DFT results

formula; symmetry; system; theory; remark; result
HfSiO4; I41/amd; vacancy of O, charge +1, spin 1/2, about Cs symmetry; r2SCAN on HSE06 geometries; this charge is never the stable one; "net unpaired spin on all hafnium atoms combined 0.12 electrons; net unpaired spin on all oxygen atoms combined 0.35 electrons; net unpaired spin on all silicon atoms combined 0.53 electrons"
monoclinic HfO2; P21/c; La on Hf's site next to a vacancy of O, charge -2, spin 1/2, on the O site with 3 Hf at a mean 2.08 Å, about C1 symmetry; HSE06; -; "net unpaired spin on all hafnium atoms combined 0.61 electrons; net unpaired spin on all lanthanum atoms combined 0.03 electrons; net unpaired spin on all oxygen atoms combined 0.36 electrons"
monoclinic HfZrO₄; Pc, no. 7; N_{O}, polar orthorhombic polymorph, (001) planes occupied alternately by hafnium and zirconium, net charge +2, electron spin 1/2, at the oxygen position averaging 2.11 Å from 2 Hf and 1 Zr, symmetry close to C1; DD-PBE0 on HSE06 geometries; -; "net unpaired spin on all hafnium atoms combined 0.01 electrons; net unpaired spin on all nitrogen atoms combined 0.75 electrons; net unpaired spin on all oxygen atoms combined 0.24 electrons; net unpaired spin on all zirconium atoms combined 0.00 electrons"